Calculated properties

Compound	Symmetry	Case	Functional	Remark	Vacuum work function [eV]
RuCoCuAl	F-43m	(110) surface, 4.1 Å film	HISS	doubtful	4.24
(100) LaRuSn₃ surface	I4mm	film thickness 9.5 Å	r²SCAN+SOC	-	4.19
(11-20) Hf₂InN surface	R3m	film thickness 8.0 Å	DFT-r2SCAN	-	3.48
Mg6Sn5Bi	Immm	(001) surface, 21.7 Å film	DFT-r2SCAN	-	3.86